Simulation summary

| Formula | Symmetry | System | Theory | Remark | Total (electronic + ionic) dielectric constant |
|---|---|---|---|---|---|
| SnSrF6 | P312, #149 | shear strain of +5.4% between the [11-20] and [1-100] directions | r2SCAN+D3(BJ)-ATM | - | 6.3 |
| InBa2O3Br | P4/nmm, #129 | (001) in-plane biaxial strain of -2% | r2SCAN+D3(BJ) | - | 15.5 |
| SrLa2SnO6 | R-3 | - | DFT-PBEsol | - | 19.1 |
| Rb2AcYTe4 | P2/m | - | DFT (r2SCAN) | - | 11.6 |
| LiMgAuSe2 | Pccm | - | DFT (r2SCAN) | - | 12.5 |
| Ti2Ba3O7 | Fmm2, #42 | - | DFT-PBEsol | - | 56.8 |
| Mg2SeTe | P4/mmm, #123 | - | N12 | doubtful | 39.7 |
| scheelite VLuO4 | - | +2.4% biaxial strain in (110), no Poisson relaxation | DFT (r2SCAN) | - | 18.2 |
| Ga3Sr3Ge2SbO14 | P321, #150 | +3% biaxial strain in (0001), no Poisson relaxation | r2SCAN+D3(BJ) | - | 13.8 |
| Na3Cs2H5 | C2/m, #12 | - | DFT (r2SCAN) | - | 12.4 |
| HfPb2O6 | P-31m | - | DFT (r2SCAN) | - | 21.2 |
| Ga4InP5 | R3m, #160 | - | DFT-PBEsol | doubtful | 13.1 |
| In2CdSiO6 | R3, #146 | (0001) in-plane biaxial strain of +0.75% | DFT-PBEsol | - | 15.2 |
| In2Sc3N5 | R-3m, #166 | - | DFT-PBEsol | - | 44.2 |
| Mg2Zn2SSe3 | P3m1 | +1% uniaxial strain along [11-20] | DFT-PBEsol | - | 8.8 |
| CuAuCs4As2 | C2/m, #12 | - | DFT-PBEsol | doubtful | 14.1 |